Computed values

HSE06 on r2SCAN geometries predicts that an In atom (bonded to 6 O at 2.11 to 2.41 Å) in amorphous-phase InGaZnO₄ (defect-free quenched configuration #3) (remark: such values missed their lab check, which had only other elements; a learned potential made the glass; the sign means little, as η is near 1) has a ¹¹⁵In quadrupolar coupling constant C_Q of -234 MHz.